diffusion of Zn along the (112̄2)[11̄00] symmetric tilt GB in hcp Ru
functional: r2SCAN
remark: this method missed its lab check
substitutional zinc energy relative to the most stable zinc state there: 0.00 eV
energy difference between the substitutional Zn–vacancy pair on Ru sites and the most stable state of Zn there: 2.14 eV